When substitutional Co on the Nb site in LuNbO₄ (space group P2/c) is calculated with r2SCAN with HSE06 band edges (remark: further charges may be stable), the unpaired electrons (charge +1) is 3, the unpaired electrons (charge 0) is 2, the unpaired electrons (charge -1) is 5, the unpaired electrons (charge -2) is 4 and the unpaired electrons (charge -3) is 3. We ran r2SCAN+rVV10 with HSE06 band edges on Sm on Ba's site in BaTe (space group P63/mmc) (remark: further charges may be stable) and found that its unpaired electrons outside 4f shells (charge +1) is 0.00 and its unpaired electrons outside 4f shells (charge 0) is 1. We ran PBE0 on Cl on O's site next to Mg on Zr's site in monoclinic ZrO2 (space group P21/c) (remark: the host may rearrange around Cl_O–Mg_Zr(+1)) and found that its binding energy (positive if they attract) (Cl_O(+1) + Mg_Zr(0) → Cl_O–Mg_Zr(+1)) is 1.33 eV. We ran r2SCAN with HSE06 band edges on an In-on-Ga antisite in InGaO₃ (space group R3̄) (at the chemical potential limit most favorable to the defect) and found that its formation energy with Fermi level at valence band top (charge 0) is 0.37 eV. We ran HSE06 hybrid DFT on the (001) surface of Zr2Ni2GaBi (space group I-42d) (ending in Zr over GaBi, from the bulk band edges) and found that its electron affinity is 3.77 eV. When a random substitutional alloy of V₃Ge₀.₅Al₀.₅ (space group Pm3̄n) is calculated with r2SCAN meta-GGA, the volume is 13.7 Å³ per atom. When Zr on Nd's site in Na5Nd4Si4O16F (space group I-4) (in the growth that favours it most) is calculated with r2SCAN with HSE06 band edges (remark: further charges may be stable), the formation energy with Fermi level in mid gap is -0.35 eV. We ran r2SCAN meta-GGA on the (100) face of Y₅Ir₂O₁₂ (space group C2/m) (top layer 2 Y, then 2 O, from the bulk band edges) and found that its electron affinity is 2.59 eV.